Calculated properties

compound  symmetry  method  result
La3PSe2  P-3m1  r2SCAN+rVV10  unscreened intraband plasma energy 4.76 eV; lowest plasmon frequency 1.68 eV; above-plasmon transparency window width 0.00 eV; fraction of incident sunlight absorbed by an opaque specimen 54 %; visible light transmission (VLT) through a 10 nm film 76 %; hyperbolic window width 0.00 eV
CaAg2GeSe4  I222  r2SCAN+rVV10  elastic shear modulus 11.0 GPa; Young's modulus 30.3 GPa; Poisson's ratio (μ) 0.38; ρ 5.49 g/cc; bulk modulus 37.5 GPa; universal anisotropy 1.3
Ca3Ag2Zn2Sb4  P-3m1  r2SCAN+rVV10  fraction of incident sunlight absorbed by an opaque specimen 58 %; visible light transmission (VLT) through a 10 nm film 19 %; hyperbolic window width 0.02 eV; ⟨ε2^inter⟩ (800–2500 nm) 1.1
Sc2CoPtGa4  Amm2  DFT (r2SCAN)  electronic density of states N(EF) with SO coupling 0.52 per eV per atom
NaScAt4  P2/m  r2SCAN+rVV10  Sc quadrupolar coupling constant CQ (absolute value) 10.8 MHz; position of the highest-frequency peak in the scandium NQR spectrum 2.30 MHz
Rb2InNp3O12  C2/m  DFT (r2SCAN)  total magnetic moment per atom 0.00 Bohr magnetons per atom
V3Mo8  C2/m  DFT (r2SCAN)  atomic volume 14.9 Å^3/atom
Ca2NiRuGe2  P-4m2  DFT (r2SCAN)  unscreened intraband plasma energy 3.33 eV; minimum unscreened plasma energy over polarizations 3.18 eV; lowest plasmon frequency 14.33 eV; Q_LSP (−ε′/ε″) at 633 nm 0.13; fraction of incident sunlight absorbed by an opaque specimen 49 %; visible light transmission (VLT) through a 10 nm film 36 %
RbPbNbSe4  P21/m  r2SCAN+rVV10  mean net atomic charge of Rb from Bader analysis 0.83 e; mean net atomic charge of Pb from Bader analysis 1.03 e; mean net atomic charge of Nb from Bader analysis 1.68 e; mean net atomic charge of Se from Bader analysis -0.88 e
NbCuGeSi  P4/nmm  DFT (r2SCAN)  interband contribution to ε2 at 0.5 eV 21; interband contribution to ε2 at 0.75 eV 18; interband contribution to ε2 at 1 eV 21; interband contribution to ε2 at 1.25 eV 27; interband contribution to ε2 at 1.5 eV 20; interband contribution to ε2 at 2 eV 31
NaNdP4O12  P21/c  DFT (r2SCAN)  5d orbital population per Nd atom (occupied states) 1.1; occupied Nd 5d band center relative to the valence band maximum -3.34 eV; 3p orbital population per P atom (occupied states) 1.1; occupied P 3p band center relative to the valence band maximum -5.46 eV; 2p orbital population per O atom (occupied states) 5.0; occupied O 2p band center relative to the valence band maximum -2.59 eV
Sc6GeTe2Se3  C2/m  DFT (r2SCAN)  Bader volume averaged over Sc sites 11.9 Å^3; Bader volume averaged over Ge sites 31.4 Å^3; Bader volume averaged over Te sites 36.3 Å^3; Bader volume averaged over Se sites 30.4 Å^3
LaRh2GeBi  P4/nmm  DFT (r2SCAN)  calculated energy gap 0.00 eV
MgNi2O4  Pnma  r2SCAN+U  atomic volume 8.9 Å^3/atom
RbLiLa2Te4  Cmcm  r2SCAN+rVV10  Li quadrupolar coupling constant CQ (absolute value) 0.049 MHz; position of the highest-frequency peak in the lithium NQR spectrum 0.025 MHz; principal EFG component Vzz at the La site -1.96 ×10²¹ V/m²; electric field gradient asymmetry η at the lanthanum nucleus 0.94; La quadrupolar coupling constant CQ (absolute value) 9.76 MHz; position of the highest-frequency peak in the lanthanum NQR spectrum 1.89 MHz
LaTiNbO6  P-31c  r2SCAN + spin-orbit coupling  bandgap (r2SCAN, SOC included) 3.86 eV
Pd4P  I41/a  DFT (r2SCAN)  unscreened intraband plasma energy 4.15 eV; minimum unscreened plasma energy over polarizations 3.71 eV; Q_LSP (−ε′/ε″) at 633 nm 0.49; fraction of incident sunlight absorbed by an opaque specimen 37 %; visible light transmission (VLT) through a 10 nm film 32 %; hyperbolic window width 0.00 eV
Na6H5F  C2/m  DFT (r2SCAN)  single-crystal elastic constant C44 22.4 GPa; single-crystal elastic constant C55 22.5 GPa; single-crystal elastic constant C66 23.7 GPa; single-crystal elastic constant C15 1.6 GPa; single-crystal elastic constant C25 -1.5 GPa; single-crystal elastic constant C35 0.0 GPa
La3Ga2AlO9  P-3m1  hybrid DFT (HSE06)  calculated energy gap 4.76 eV
α-BiBr  -  r2SCAN+rVV10  splitting of the top two valence bands 0.03 eV
Fe5Ga3Sn2  Cmcm  DFT (r2SCAN)  Fermi-level density of states 0.49 per eV per atom
BaS3O9  P21  DFT (r2SCAN)  electron effective mass along [010] 8.8 mₑ; me* along [101] 13 mₑ
Na2SmBiSe4  P2/m  r2SCAN+rVV10 shifted to the HSE06 gap  RI at 589 nm (close to the ab-plane normal) 2.87; 589 nm refractive index along an indicatrix axis inclined at 7° to a 3.14; b-axis refractive index at 589 nm 3.20
CoN  F-43m  DFT (r2SCAN)  maximum local spin magnetic moment μ_spin within a sphere 1.12 Bohr magnetons